Simulation summary

Calculations on SrPd2AsBi in I4mm (on the lattice of SrPd2AsSb) with LAK yield a calculated band gap of 0.00 eV.